Computed values

AgIn4(110) surface in I4/mmm, 9.3 Å film by WC => surface formation energy 0.6 J m-2
Au2AgIn in I-4m2, (100) surface, 10.2 Å film by GGA-PBEsol => work function Φ 4.5 eV
Na3VBr6(100) surface in C2, 6.7 Å film by HSE (remark: doubtful: this k-mesh is coarse for a metal) => ionization potential 7.3 eV
CaRh2Si2(100) surface in I4/mmm, 4.0 Å film by HSE (remark: doubtful: it includes the strain energy of another functional's geometry) => surface formation energy 1.8 J m-2
Nb6IrAu in Pm-3 by SOGGA => mean atomic volume 17 Å³ per atom
L10 VPt(110) surface, 17.0 Å film by MACE-MPA-0 (machine-learned potential) => surface formation energy 2.5 J m-2
V8Ru(101) surface in I4/mmm, 11.2 Å film by BLYP => work function Φ 2.9 eV
Ni6AuZn5(001) surface in P2/m, 18.7 Å film by r2SCAN+rVV10 (remark: doubtful: the cell's symmetry or starting geometry may have kept it from a lower structure) => work function Φ 5.0 eV
SnPtO4(110) surface in I41md, 6.9 Å film by r2SCAN+rVV10 => ionization potential 6.9 eV
Mn3WO6 in R3, neutral point defect v_Mn (site 1 of 3), 40-atom cell, from the pure elements by r2SCAN+rVV10 (remark: doubtful: it includes the strain energy of another functional's geometry) => E_f 2.9 eV
Ca2NCl(11-20) surface in P63/mmc, 5.4 Å film by r²SCAN => ionization potential 3.0 eV
Sn2GeSi2C in Cm by r²SCAN => theoretical density 5.041 g cm⁻³, average nearest-neighbor distance ⟨dNN⟩ 2.230 Å, lattice constant a 13.08 Å, b 3.790 Å, cell length c 5.543 Å, conventional unit-cell parameter β 114.9 °